Simulation summary

We ran DFT (PBE) on ScInN₂ (space group P4/mmm) and found that its mean electron mass is 0.09 electron masses. We ran PBE+D3(BJ) on SnMgO₂ (space group P2₁/m) and found that its mean electron mass is 0.66 electron masses. We ran DFT (PBEsol) on Na₂TaNbO₆ (space group Pmm2) (at a pressure of 9 GPa) (remark: doubtful) and found that its mean electron mass is 0.39 electron masses. We ran r2SCAN meta-GGA on Cs₂BiPO₄ (space group C2) and found that its mean electron mass is 0.98 electron masses. When LuYO₃ (space group P3m1) is calculated with DFT (PBE), the mean electron mass is 0.80 electron masses. When SiGeO₄ (space group Pmn2₁) is calculated with MS2, the mean electron mass is 0.34 electron masses. We ran TPSS on Mg₃ZnTe₄ (space group P4̄3m) (-1% (111) biaxial strain) (remark: doubtful) and found that its mean electron mass is 0.18 electron masses. We ran DFT (PBE) on SnSiO₄ (space group P2₁) and found that its mean electron mass is 0.55 electron masses.